When ZrSnO4 (space group P-3m1) (+0.75% biaxial strain in the (0001) plane) is calculated with GW (G₀W₀@PBE), the calculated direct gap Eg,dir is 3.514 eV.
When LaYO3 (space group P3m1) is calculated with GW (G₀W₀@PBE), the calculated direct gap Eg,dir is 6.102 eV.